amorphous InGaZnO4 quenched at 270 K/ps, H atom (of a hydroxyl; nearest O at 0.980 and 1.81 Å; its O has Ga at 1.87 Å (which has 4 O), Zn at 2.09 Å (5 O), Ga at 2.29 Å (5 O)) at interstitial H (charge -1; as a hydroxyl; nearest metals Ga at 2.3 Å, Ga at 2.3 Å, Zn at 2.4 Å, Zn at 2.5 Å and In at 3.2 Å) by r2SCAN (remark: such values missed their lab check, which had only other elements; a learned potential made the glass; metals trap two of the electrons, and in HSE06 such forms are almost never as stable as charge +1; includes a lasting rearrangement of the glass) -> ²H quadrupole coupling constant C_Q 0.244 MHz, ηQ 0.07